Computed values

* Ru3GaGe2 (No. 194): HSEsol (remark: doubtful: it includes the strain energy of another functional's geometry) energy measured from that of the P6/mmm ordering with an unlike-pair fraction of 60% 106.6 meV atom⁻¹